| Crystal | Symmetry | Case | Theory | Remark | Result |
|---|---|---|---|---|---|
| arsenic-doped 2H-WS₂ (P63/mmc) at a doping level of 7.7×10²⁰ atoms/cm³ (2.08% S-site substitution) | - | neutral dopants periodically arranged in the layered bulk, cell fixed to the undoped r2SCAN+rVV10 one, spin-orbit interaction omitted | r²SCAN on r²SCAN+rVV10 geometries | the same calculation in HSE06 missed its lab check | Drude optical mass parallel to c for the rigid valence bands of the undoped host with the same number of holes 0.957 m₀; optical (conductivity) effective mass of holes normal to the c axis (undoped host, RBA, same carrier density) 0.728 m₀ |
| clean Si(001)-(2×1) surface | - | reaction GeH4(g) → GeH3* + H* (dissociative adsorption; GeH3 goes to the Ge atom and H to the Si atom) at neighbouring atoms of two dimers in one row (bare Si and bare Ge), 2.36 nm² slab cell | HSE06-D3(BJ)//r²SCAN+rVV10 | not checked against measurements | energy of adsorption before reaction, with negative values for bound states -0.59 eV |
| cyclo[CH(SiH₂)CHCHCHCH]* -> cyclo[CH(SiH)CHCHCHCH]* + H* on Si-terminated TaSi₂(101̄2) | - | - | rev-vdW-DF2 | not checked against measurements | reaction energy relative to isolated adsorbed species, without coadsorbate interactions 0.06 eV |
| hydroxylated MgO(111), with 13.1 bridging OH per nm² | - | band of the Mo-O stretch of O bonded to three Mg and Mo (mixed with the skeletal bend at Mg bonded to six O; one mode per cell) at the reacting site after the step O-H* + MoO2Cl2 → O-MoO2Cl* + HCl, lateral cell size 0.9 nm² | DFT (PBEsol) | not checked against measurements; the product may have lower forms; rough, from few k-points | absolute IR intensity A per cell (E ∥ surface, both directions summed) 400 km/mol |
| bare NiSi(010), in the setting Pnma, whose b is the shortest axis | - | C atom (bonded to 3 H and Si) of intact adsorbed SiMeCl3, coverage 0.89 per nm² | r²SCAN+rVV10 | the thin slab distorts; the surface is metastable, as it has a lower form; at best metastable, as a reacted form is lower | d_C-H 1.09 angstrom; d_C-Si 1.86 angstrom; height relative to the topmost heavy atom of the surface before adsorption 3.9 angstrom |
| scission of surface-bound Sc(C₂H₄)I₂ into surface-bound ScI₂ and C₂H₄ on the Al/Sc termination of Al₃Sc(111) | - | - | rev-vdW-DF2 | this method puts whole depositions too far uphill | reaction energy relative to isolated adsorbed species, without coadsorbate interactions 0.09 eV |
| gaseous V(OMe)3 | - | name: trimethoxovanadium | ωB97M-V//ωB97X-D3(BJ) | the singlet is spin-contaminated, so the true gap may differ much | electronic energy difference (singlet minus triplet) 0.24 eV |
| a free-standing (-111) film of 6 cation layers cut from monoclinic (P21/c) HfO2 | - | bare, doped with 1 La for Hf and 1 F for O per 44 Å² cell, dopants in the second cation layer | r²SCAN+rVV10 | not checked against measurements | shortest La–F distance 3.60 angstrom; avg. bond-vector change (far from dopants) 0.02 angstrom |
| amorphous SiC:H dielectric whose H atomic fraction is 42% (represented by Si₄₀C₄₄H₆₀) | - | one Kr atom, at the bottleneck of one cell, in a ring of 9 Si and 9 C atoms, centered 1.42 Å from the nearest atom of the unperturbed glass, shortest contact Kr–H 2.16 Å | rev-vdW-DF2 on r²SCAN+rVV10 geometries | not checked against measurements; the glass is a bond-switching model | permeation energy barrier ΔE_perm (top of the easiest pathway through the glass, with the free gas as zero) 2.77 eV; migration barrier from the lowest-energy site to the highest saddle point on the most favorable path through the glass 3.13 eV |
| tetragonal tungsten disilicide | I4/mmm | vacant Si site | r²SCAN + dilute-defect thermodynamics | not checked against measurements; may not be converged with the cell's size | effective E_f of the defect in stoichiometric material at low T 2.06 eV |
| CoSi2 | - | (331) surface, fluorite structure, unreconstructed, terrace ending in a whole Si-Co-Si layer, vicinal to (111), second lowest-energy edge termination in PBEsol at midway chemical potentials, whose least coordinated atom is Si with 4 neighbours, with 1 more Si atom per period than the crystal and its terraces would have | RPBE on rescaled PBEsol geometries | not checked against measurements | surface energy σ (chemical potentials midway between the pure elements' limits) 1.83 J/m^2 |
| In-Ga-Zn oxide (amorphous, 1:1:2 metal atomic ratio) | - | O atom (bonded to 1 In, 1 Ga and 2 Zn; 3.09 Å from the defect) at an O vacancy (charge 0; the missing O was bonded to 1 Ga and 2 Zn; nearest metals Ga at 1.5 Å, Zn at 1.6 Å, Zn at 2.0 Å, Zn at 3.5 Å and Zn at 3.6 Å) | LAK on r²SCAN geometries | such values missed their lab check; a learned potential made the glass | ¹⁷O quadrupolar coupling constant C_Q -2.75 MHz |
| gas-phase reaction WCl5 + Si(OH)(OSiH3)3 → W(OSi(OSiH3)3)Cl4 + HCl | - | second reactant: a molecular model of a lone silanol; surface modeled: silica | PW6B95-D3(BJ)//ωB97X-D3(BJ) | not checked against measurements; strong spin-orbit coupling is left out | ΔrH(298 K) -55.5 kJ mol⁻¹ |
| monoclinic hafnium oxide | P2₁/c | H interstitial complexed with the N interstitial, charge +2, C1 symmetry, local vibrational mode: the 2nd highest of 4, a bend or wag of H across its bond to N | DFT (r2SCAN) | the structure may be metastable in r2SCAN | harmonic wavenumber shift Δν for ¹⁸O-for-¹⁶O substitution at one oxygen atom 1.43 Å from the defect's nitrogen -2.7 1/cm |
| hexagonal niobium nitride | P6̄m2 | vacancy-mediated Si diffusion, substituting for N, as a complex with a vacant N site | DFT (r2SCAN) | not checked against measurements; activation energies built on it missed their lab check | in-plane migration barrier, (001) plane 3.76 eV; upper bound on the 3D migration barrier 5.88 eV; highest saddle-point energy for solute jumps, relative to the most stable solute–vacancy pair 2.29 eV |
| InGaZnO₄ (amorphous, quench rate = 270 K/ps) | - | In atom (bonded to 6 O; 2.80 Å from the defect) at interstitial H (charge -1; as H on metal; nearest metals Ga at 1.7 Å, Ga at 1.8 Å, Ga at 2.5 Å, In at 2.8 Å and Ga at 3.2 Å) | LAK on r²SCAN geometries | such values missed their lab check, which had only other elements; a learned potential made the glass; usually not the lowest form at this charge; includes a lasting rearrangement of the glass | ¹¹⁵In quadrupolar coupling constant C_Q 169 MHz |
| Si(001)/Si₄O₅N₂ system | - | Si dangling bond (backed by three Si, a centre of the Pb family) near the interface, 0.9 Å into the Si from interface 1, total charge +1, reaction: Si-H + H on an anion → bare Si + H2 | hybrid DFT (HSE06) | one path at one site in one model; the H2 is bound to the site; this method missed its lab check | forward activation energy 1.09 eV; activation energy of the reverse reaction 0.25 eV; reaction energy 0.84 eV |
| silicon | - | substitutional Al atom complexed with the H interstitial, charge 0, Cs symmetry, local vibrational mode: the highest of 2, mainly a stretch of Si-H | PBEsol at r²SCAN's lattice | rough, as the stretch pulls hard on its neighbours | harmonic vibrational frequency (64-site supercell, single k-point) 1911 1/cm |
| the reaction HCHO* → CH2* + O* on Rh(211) | - | - | RPBE//rev-vdW-DF2 | - | activation barrier relative to the adsorbed reactant 1.25 eV; apparent activation energy relative to the gas-phase reactant 0.41 eV |
| ScRuSi | Pnma | r2SCAN structure, axes b < a < c | LAK | - | average Fermi velocity 3.00 ×10⁵ m/s |
| pristine TiN(100) | - | reaction MeSO3H → CH3SO2* + HO* (MeSO3H = methanesulfonic acid), lateral cell area: 1.16 nm² | rev-vdW-DF2//r²SCAN+rVV10 | not checked against measurements | reaction energy before product desorption, relative to the separated reactants -3.73 eV |
| a free-standing (001) film of 4 cation layers cut from polar orthorhombic (Pca21) ZrO2 | - | polar axis c, 1×2 cell, with 1 × (O²⁻ added on the positive face and O²⁻ taken off on the negative face) per 53 Å² cell | PBEsol on r²SCAN+rVV10 geometries | not checked against measurements; it may have no barrier to the lower form; rough, as the bare film leaves this phase; only metastable | per-pair energy of adding charges to the surfaces of the bare film (negative means energetically favourable) 2.290 eV |
| gaseous SiH(OEt)2⁻ | - | singlet, anion of: diethoxohydridosilicon | ωB97X-D3(BJ) | - | Si partial atomic charge (Hirshfeld) -0.10 e; Hirshfeld charge q of the H atom bonded only to the central Si -0.17 e; least positive Hirshfeld charge on one ethoxo ligand -0.37 e; most positive Hirshfeld charge on one ethoxo ligand -0.36 e |
| α-cristobalite SiO2(101) with 4.9 Si-CH3 per nm² | - | surface O atom (bonded to 2 Si; 2.8 Å below the surface's top heavy atom; one of 8 alike) | r²SCAN+rVV10 | - | smallest bond length d(O–Si) 1.61 angstrom; max. O-Si bond distance 1.63 angstrom |